First-principles data

Q: What does r2SCAN meta-GGA give for a slab cut parallel to the (110) plane of RuIr8 (~12 Å thick ({100} of the parent cubic lattice), outermost Ir replaced by Co)?
A: The total magnetic moment per atom is 0.8 μ_B/atom.

Task: estimate the r2SCAN meta-GGA result for the (010) surface of HfTi2CrC4 (space group C2/m) (4.6 Å film).
Answer: total magnetic moment per atom 0.1 μ_B/atom

Task: estimate the DFT (PBEsol) result for the tetragonal MnFeGa(110) surface (space group #107) (t_film = 7.3 Å) (remark: doubtful: the cells may be in different spin or electronic states, so their differences needn't come from the stated change).
Answer: total magnetic moment per atom 0.4 μ_B/atom

Task: estimate the r2SCAN meta-GGA result for the cubic MnRuIrGe(110) surface (space group #216) (t_film = 6.3 Å).
Answer: total magnetic moment per atom 0.9 μ_B/atom

Task: estimate the r2SCAN meta-GGA result for a (001) film of CeTeCl (about 8 Å thick, with Se for the outermost Te).
Answer: total magnetic moment per atom 0.3 μ_B/atom

Q: What does HSE06 hybrid DFT give for a (10-10) film of WRu5 (about 8 Å thick ({11-20} on the underlying hexagonal axes), with Co for the outermost Ru)?
A: The total magnetic moment per atom is 0.8 μ_B/atom.

Task: estimate the r2SCAN meta-GGA result for the orthorhombic Hf6Fe5Co(001) surface (space group #71) (t_film = 6.6 Å) (remark: doubtful).
Answer: total magnetic moment per atom 0.5 μ_B/atom

Task: estimate the DFT (PBEsol) result for the orthorhombic MnCo3B2(110) surface (space group #42) (t_film = 3.6 Å).
Answer: total magnetic moment per atom 1.1 μ_B/atom

Q: What does DFT-LDA give for the B1 HoSb(110) surface (t_film = 4.3 Å)?
A: The total magnetic moment per atom is 1.9 μ_B/atom.

Task: estimate the r2SCAN meta-GGA result for the (10-11) surface of Ru3Co2Ni2 (space group R-3m) (8.9 Å film).
Answer: total magnetic moment per atom 1.1 μ_B/atom

Q: What does TPSS give for cubic MgCr5Te8 (space group #216)?
A: The total magnetic moment per atom is 1.1 μ_B/atom.

Task: estimate the PBEsol+SOC result for tetragonal CaLaCo4As4 (space group #123).
Answer: total magnetic moment per atom 0.3 μ_B/atom

Task: estimate the r2SCAN meta-GGA result for a slab cut parallel to the (010) plane of LiFePb2O6 (thickness t ≈ 8 Å (ordered-cell indices)) (remark: not the ground state).
Answer: total magnetic moment per atom 0.3 μ_B/atom

Task: estimate the vdW-DF result for ScMnFeCoC (space group Pmmm).
Answer: total magnetic moment per atom 0.5 μ_B/atom

Task: estimate the DFT (PBEsol) result for monoclinic CaMn2Bi2 (space group #11) (remark: not the ground state).
Answer: total magnetic moment per atom 1.3 μ_B/atom

Q: What does r2SCAN meta-GGA give for orthorhombic perovskite CaCrO3 (remark: not the ground state)?
A: The total magnetic moment per atom is 0.4 μ_B/atom.